We ran r2SCAN meta-GGA on Mg$_{4}$AgAu$_{15}$ (space group P4/mmm) and found that its volume-normalized absorption cross section of a small nanosphere in water (400–700 nm) is 27 μm²/μm³ and its volume-normalized absorption cross section of a small nanosphere in water (700–1350 nm) is 1.3 μm²/μm³. When Ba2LaYSe4 (space group P2/m) is calculated with r2SCAN+rVV10, the volume-normalized absorption cross section of a small nanosphere in water (400–700 nm) is 7.4 μm²/μm³ and the volume-normalized absorption cross section of a small nanosphere in water (700–1350 nm) is 33 μm²/μm³. We ran r2SCAN meta-GGA on UNi$_{2}$Ge$_{2}$ (space group I4/mmm) and found that its volume-normalized absorption cross section of a small nanosphere in water (400–700 nm) is 18 μm²/μm³ and its volume-normalized absorption cross section of a small nanosphere in water (700–1350 nm) is 6.2 μm²/μm³. When MoSi (space group P4/nmm) is calculated with r2SCAN meta-GGA, the volume-normalized absorption cross section of a small nanosphere in water (400–700 nm) is 9.9 μm²/μm³ and the volume-normalized absorption cross section of a small nanosphere in water (700–1350 nm) is 4.0 μm²/μm³. When W$_{2}$Rh$_{3}$Ir$_{3}$ (space group Pm) is calculated with r2SCAN meta-GGA, the volume-normalized absorption cross section of a small nanosphere in water (400–700 nm) is 5.7 μm²/μm³ and the volume-normalized absorption cross section of a small nanosphere in water (700–1350 nm) is 3.2 μm²/μm³. When rhombohedral molybdenum diboride is calculated with r2SCAN meta-GGA, the volume-normalized absorption cross section of a small nanosphere in water (400–700 nm) is 14 μm²/μm³ and the volume-normalized absorption cross section of a small nanosphere in water (700–1350 nm) is 6.5 μm²/μm³. We ran r2SCAN meta-GGA on Mg$_{9}$AgIn$_{2}$ (space group P4/mmm) and found that its volume-normalized absorption cross section of a small nanosphere in water (400–700 nm) is 7.7 μm²/μm³ and its volume-normalized absorption cross section of a small nanosphere in water (700–1350 nm) is 1.6 μm²/μm³. When Ti$_{6}$MnAs$_{2}$ (space group P$\bar{6}$2m) is calculated with r2SCAN meta-GGA, the volume-normalized absorption cross section of a small nanosphere in water (400–700 nm) is 14 μm²/μm³ and the volume-normalized absorption cross section of a small nanosphere in water (700–1350 nm) is 3.9 μm²/μm³. When Y$_{3}$Te$_{2}$Se (space group C2/m) is calculated with r2SCAN+rVV10, the volume-normalized absorption cross section of a small nanosphere in water (400–700 nm) is 31 μm²/μm³ and the volume-normalized absorption cross section of a small nanosphere in water (700–1350 nm) is 8.7 μm²/μm³. When HfZr$_{2}$Rh$_{2}$PdAl$_{3}$ (space group Amm2) is calculated with r2SCAN meta-GGA, the volume-normalized absorption cross section of a small nanosphere in water (400–700 nm) is 13 μm²/μm³ and the volume-normalized absorption cross section of a small nanosphere in water (700–1350 nm) is 4.1 μm²/μm³. We ran r2SCAN meta-GGA on NbWFe$_{4}$ (space group F$\bar{4}$3m) and found that its volume-normalized absorption cross section of a small nanosphere in water (400–700 nm) is 10 μm²/μm³ and its volume-normalized absorption cross section of a small nanosphere in water (700–1350 nm) is 3.9 μm²/μm³. When HfGa$_{2}$Al$_{8}$ (space group Immm) is calculated with r2SCAN meta-GGA, the volume-normalized absorption cross section of a small nanosphere in water (400–700 nm) is 8.2 μm²/μm³ and the volume-normalized absorption cross section of a small nanosphere in water (700–1350 nm) is 2.8 μm²/μm³.